DFT-r2SCAN run on Si, defect pair of a substitutional B atom and a Fe interstitial, charge 0, C3v symmetry, atom: the defect's B, with 4 Si and 1 Fe as neighbours (remark: further local modes may be missing) finished: on-site force constant (stiffest axis, with all other atoms held) = 14.8 eV/Å², on-site force constant (middle axis, with all other atoms held) = 10.1 eV/Å², on-site force constant (softest axis, with all other atoms held) = 9.94 eV/Å²